First-principles data

When ZnMnO3 [Pnma] is calculated with r²SCAN+U, the energy above hull (E_hull) is 88 meV atom⁻¹ and the ρ is 5.01 g cm⁻³.

We ran r²SCAN+rVV10 on K3MgCl5 [I4/mcm] and found that its electron occupation of the 3p subshell per potassium atom is 6.0, its barycentre of the filled part of the K 3p band referenced to the valence band edge E_v is -11.76 eV, its electron occupation of the 3p subshell per chlorine atom is 5.8 and its barycentre of the filled part of the Cl 3p band referenced to the valence band edge E_v is -1.63 eV.

When CaNi3Ga2 [P6/mmm] is calculated with r2SCAN, the shear modulus of elasticity is 68.6 GPa, the E is 173 GPa, the Poisson's ratio is 0.26, the ρ is 6.65 g cm⁻³, the bulk modulus −V(∂P/∂V) is 118 GPa and the universal anisotropy is 0.10.

When FrCoTiOF5 [Imma] is calculated with HSE06, the calculated band-gap energy is 3.62 eV.

When AuTi2S4 [Fd-3m] is calculated with r2SCAN, the magnetic ordering (Curie) temperature is 153 K, the mean-field ordering temperature is 219 K, the paramagnetic Curie–Weiss temperature is 219 K and the width of the magnon spectrum is 350 meV.

We ran r2SCAN on Ag2MgSnS4 [P-42m] and found that its incompressibility is 57 GPa.

When LaAu2InAl [P4/nmm] is calculated with r2SCAN, the calculated band gap including spin-orbit coupling is 0.00 eV.

When Tl2MnGeBr6 [R-3] is calculated with r²SCAN+U+rVV10, the energy above hull (E_hull) is 48 meV atom⁻¹, the ρ is 5.59 g cm⁻³ and the formation enthalpy with spin-orbit coupling is -0.867 eV per atom.

We ran r2SCAN on YCuW2O8 [P2/c] and found that its electron effective mass along the b axis is 2.4 mₑ, its electron effective mass along a direction 3° from [10−1] is 2.8 mₑ and its electron effective mass m* along a direction tilted 23° from the reciprocal axis a* is 8.3 mₑ.

When MgIn2S4 [R-3m] is calculated with r²SCAN+rVV10, the calculated band-gap energy is 1.46 eV.

When Pb4Zr2Sb2O13 [Imm2] is calculated with r2SCAN, the average atomic basin volume of lead from Bader analysis is 22.1 Å³, the average atomic basin volume of zirconium from Bader analysis is 10.0 Å³, the average atomic basin volume of antimony from Bader analysis is 8.9 Å³ and the average atomic basin volume of oxygen from Bader analysis is 13.8 Å³.

We ran r²SCAN+U on LiY5Mo2O12 [Cm] and found that its DOS effective mass m_d* of the conduction band is 9.0 mₑ, its N_c at 300 K is 6.7e+20 cm^-3, its separation between the lowest conduction band and the next one of the same spin is 0.22 eV, its hole density-of-states effective mass is 17 mₑ, its hole effective density of states (Nv) at 300 K is 1.8e+21 cm^-3 and its ΔE to next VB (same spin) is 0.05 eV.